Computed values

dissociation of adsorbed MoH2 into adsorbed MoH and H on Mo/N-terminated β-Mo2N(001)
functional: rev-vdW-DF2
r(Mo···H) of the scissile bond in the transition structure: 2.93 Å
magnitude of the imaginary frequency at the transition state in the rigid-slab approximation: 509 cm-1
net QTAIM charge on the adsorbate in the transition state: -0.57 e
ZPE correction to E_a,fwd: -0.09 eV